Calculated properties

Compound  Symmetry  Method  Volume [Å³ per atom]
ZrNiCu  I4mm  r2SCAN  14.8
CdRhNpO$_6$  P$\bar{3}$1c  r2SCAN  13.1
Y2RhIr3Si4  P-4m2  r2SCAN  16.4
CsKSiTe$_2$Se  C2/m  r2SCAN+rVV10  38.4